Simulation summary

1. reactant complex of the gas-phase ligand exchange TaH3Cp2 + AlCl3 → TaH3CpCl + AlCpCl2, spin singlet: ωB97X-D3(BJ) r_Ta–C (bond cleaved in the reaction) 2.38 Å, Ta-C MBO (bond broken on reaction) 2.18, r_Al–Cl (bond cleaved in the reaction) 2.13 Å, Al-Cl MBO (bond broken on reaction) 1.05, Ta-Cl bond distance (bond that forms during the reaction) 3.90 Å, MBO of the Ta–Cl bond that forms in the reaction 0.05